formula, symmetry, case, functional, "migration barrier for Co by vacancies, by a learned potential [eV]"
CoNiB2, "Pmn2_1, orthorhombic", "ion: Co, by: vacancy", the learned potential PET-MAD (on structures that it relaxed and DFT didn't), 2.11